First-principles data

r2SCAN+U predicts that CrNbO4 (C2/m) has a largest local moment of 2.38 μB, a spontaneous magnetization of 0.00 T and a min(E_non-FM) − E_FM of -2 meV per magnetic atom.

DFT-r2SCAN gives Ac3RhO7 (Cmcm, #63) (remark: the magnetic order is undecided) a largest local moment of 0.88 μB, a spontaneous magnetization of 0.14 T and a min(E_non-FM) − E_FM of 1 meV per magnetic atom.

DFT-r2SCAN predicts that Sc3CoRu3In (R-3m, #166) has a largest local moment of 1.48 μB, a spontaneous magnetization of 0.00 T, a Fermi-level spin polarization magnitude of 0.00 % and a min(E_non-FM) − E_FM of -122 meV per magnetic atom.

r2SCAN+U gives Cu3ZnO4 (P-43n, #218) a largest local moment of 0.63 μB, a spontaneous magnetization of 0.00 T and a min(E_non-FM) − E_FM of -18 meV per magnetic atom.

DFT-PBEsol gives PaMnC2 (P4/nmm) a largest local moment of 1.39 μB, a spontaneous magnetization of 0.40 T, a Fermi-level spin polarization magnitude of 50 % and a min(E_non-FM) − E_FM of 12 meV per magnetic atom.

r2SCAN+U predicts that VSi2O6 (C2/c, #15) (remark: the magnetic order is undecided) has a largest local moment of 0.79 μB, a spontaneous magnetization of 0.11 T and a min(E_non-FM) − E_FM of 0.0 meV per magnetic atom.

DFT-r2SCAN gives Fe5CoB2 (Pmmm, #47) a largest local moment of 3.00 μB, a spontaneous magnetization of 2.13 T, a Fermi-level spin polarization magnitude of 9 % and a min(E_non-FM) − E_FM of 21 meV per magnetic atom.

DFT-r2SCAN gives ZrFe5 (F-43m) a largest local moment of 3.14 μB, a spontaneous magnetization of 1.68 T, a Fermi-level spin polarization magnitude of 32 % and a min(E_non-FM) − E_FM of 218 meV per magnetic atom.

DFT-r2SCAN predicts that CaMnB4 (Cmmm, #65) has a largest local moment of 2.07 μB, a spontaneous magnetization of 0.00 T, a Fermi-level spin polarization magnitude of 0.00 % and a min(E_non-FM) − E_FM of -109 meV per magnetic atom.

DFT-r2SCAN gives ReMn3Al5Si3 (P4mm, #99) (remark: the magnetic order is undecided) a largest local moment of 2.80 μB, a spontaneous magnetization of 0.17 T, a Fermi-level spin polarization magnitude of 30 % and a min(E_non-FM) − E_FM of 0.0 meV per magnetic atom.

DFT-r2SCAN gives CoNiPt (Ama2, #40) a largest local moment of 2.17 μB, a spontaneous magnetization of 1.00 T, a Fermi-level spin polarization magnitude of 67 % and a min(E_non-FM) − E_FM of 104 meV per magnetic atom.

DFT-r2SCAN predicts that VCoSi (P-62m, #189) has a largest local moment of 0.82 μB, a spontaneous magnetization of 0.45 T, a Fermi-level spin polarization magnitude of 24 % and a min(E_non-FM) − E_FM of 5 meV per magnetic atom.

r2SCAN+U gives BaLaTaVO6 (Pc) a largest local moment of 2.11 μB, a spontaneous magnetization of 0.00 T and a min(E_non-FM) − E_FM of -23 meV per magnetic atom.

DFT-r2SCAN gives MnFeNi2B4 (Pm) a largest local moment of 2.13 μB, a spontaneous magnetization of 0.00 T, a Fermi-level spin polarization magnitude of 0.00 % and a min(E_non-FM) − E_FM of -10 meV per magnetic atom.

r2SCAN+U gives RbCoMnO4 (P2_1/m, #11) a largest local moment of 2.67 μB, a spontaneous magnetization of 0.00 T and a min(E_non-FM) − E_FM of -2 meV per magnetic atom.

DFT-r2SCAN predicts that Zr8Re (P-6m2) (remark: the magnetic order is undecided) has a largest local moment of 0.26 μB, a spontaneous magnetization of 0.04 T, a Fermi-level spin polarization magnitude of 11 % and a min(E_non-FM) − E_FM of 2 meV per magnetic atom.

r2SCAN+U predicts that CuPd3O4 (Fmmm, #69) has a largest local moment of 0.58 μB, a spontaneous magnetization of 0.00 T, a Fermi-level spin polarization magnitude of 0.00 % and a min(E_non-FM) − E_FM of -6.9 meV per magnetic atom.

r2SCAN+U predicts that MgNiP2O7 (P1) (remark: the magnetic order is undecided) has a largest local moment of 1.73 μB, a spontaneous magnetization of 0.07 T and a min(E_non-FM) − E_FM of 0.0 meV per magnetic atom.

r2SCAN+U predicts that MnRh2O4 (Fd-3m) has a largest local moment of 4.04 μB, a spontaneous magnetization of 0.00 T and a min(E_non-FM) − E_FM of -10 meV per magnetic atom.

r2SCAN+U predicts that MgVO2 (P4/mmm, #123) has a largest local moment of 2.18 μB, a spontaneous magnetization of 0.00 T and a min(E_non-FM) − E_FM of -220 meV per magnetic atom.

DFT-r2SCAN gives Co2AlB2 (Cmmm, #65) a largest local moment of 0.55 μB, a spontaneous magnetization of 0.00 T, a Fermi-level spin polarization magnitude of 0.00 % and a min(E_non-FM) − E_FM of -7 meV per magnetic atom.

DFT-r2SCAN gives Ni2FeS3 (P-62m, #189) a largest local moment of 3.19 μB and a spontaneous magnetization of 0.00 T.

DFT-r2SCAN gives B2 CoGa a largest local moment of 0.72 μB, a spontaneous magnetization of 0.00 T, a Fermi-level spin polarization magnitude of 0.00 % and a min(E_non-FM) − E_FM of -39 meV per magnetic atom.

r2SCAN+U gives Na2Cu3(SeO3)4 (P-1, #2) (remark: the magnetic order is undecided) a largest local moment of 0.72 μB, a spontaneous magnetization of 0.03 T and a min(E_non-FM) − E_FM of -8 meV per magnetic atom.